| compound | symmetry | system | method | remark | result | measured |
|---|---|---|---|---|---|---|
| RhNiSi₃Ge | P2₁/m | - | DFT-PBEsol | doubtful: the average over energy may be far from the value at the Fermi level itself, and can even change the other way | near-Fermi-level density of states (DOS, window half-width ≈ 0.4 eV) 0.266 states/eV per atom | - |
| TiMnFe₂Ir₂Al₂ | P4̄m2 | ordered P4̄m2 structure with 100% unlike-atom pairs | DFT-r2SCAN | doubtful: the cells may be in different spin or electronic states, so their differences needn't come from the stated change | near-Fermi-level density of states (DOS, window half-width ≈ 0.4 eV) 0.902 states/eV per atom; spin polarisation near the Fermi level -20.84 % | - |
| MnCo₅Tl₆ | Cmmm | - | DFT-r2SCAN | - | near-Fermi-level density of states (DOS, window half-width ≈ 0.4 eV) 0.600 states/eV per atom; spin polarisation near the Fermi level -45.37 %; max. atomic spin moment m_s 4.107 Bohr magnetons | - |
| Fe₁₃Co₂ | C2/m | - | DFT-HSE06 | - | near-Fermi-level density of states (DOS, window half-width ≈ 0.4 eV) 0.435 states/eV per atom; spin polarisation near the Fermi level -52.44 %; max. atomic spin moment m_s 3.088 Bohr magnetons | - |
| MnN | I4/mmm | - | DFT (LDA) | - | near-Fermi-level density of states (DOS, window half-width ≈ 0.4 eV) 0.753 states/eV per atom; max. atomic spin moment m_s 2.637 Bohr magnetons | MnN (θ, tetragonally distorted rocksalt, I4/mmm): ordered moment = 3.3 μB (for Mn, 298 K, neutron powder diffraction) |
| Mg₂Pt₁₀As₃P | C2 | using the Mg₂Ni₁₀As₃P cell parameters | DFT-HSE06 | - | near-Fermi-level density of states (DOS, window half-width ≈ 0.4 eV) 0.267 states/eV per atom | - |
| Zr₆CuAuAl₄ | I4/mmm | - | DFT-PBEsol | - | near-Fermi-level density of states (DOS, window half-width ≈ 0.4 eV) 0.697 states/eV per atom | - |
| Nb4Co3Ni3Cu2 | Pm | - | DFT-r2SCAN | - | near-Fermi-level density of states (DOS, window half-width ≈ 0.4 eV) 1.177 states/eV per atom | - |
| V₃Se₄ | P1̄ | under uniaxial strain of -0.75% in the [001] direction | DFT-PBEsol | - | near-Fermi-level density of states (DOS, window half-width ≈ 0.4 eV) 0.620 states/eV per atom; max. atomic spin moment m_s 1.569 Bohr magnetons; E(ε) − E(0) 0.406 meV/atom; σ (uniaxial, tension positive) -1.145 GPa | - |
| PdNi₆Au₃Sn₂ | P3̄m1 | - | DFT-r2SCAN | - | near-Fermi-level density of states (DOS, window half-width ≈ 0.4 eV) 0.710 states/eV per atom | - |
| W3GaC2 | P63/mmc | - | SCAN | - | near-Fermi-level density of states (DOS, window half-width ≈ 0.4 eV) 0.585 states/eV per atom | - |
| Hf₂TiVO₈ | C2/m | - | DFT-PBEsol | - | near-Fermi-level density of states (DOS, window half-width ≈ 0.4 eV) 0.282 states/eV per atom; spin polarisation near the Fermi level 94.60 %; max. atomic spin moment m_s 0.964 Bohr magnetons | - |